DFT results

DFT-r2SCAN run on interstitial H in amorphous Sn-Zn-O with an Sn/Zn atomic ratio of 1/1, -1 charge, hydroxyl H on an O linked to Zn at 2.01 Å and Sn at 2.10, 2.53 Å, next O at 1.72 Å from H (remark: a learned potential made the glass; this method's wavenumbers just missed their lab check) finished: harmonic O–H bond-stretching wavenumber = 3270 cm^-1, interatomic distance of the O–H bond = 0.988 Å, Bader charge of the hydrogen atom = 0.62 e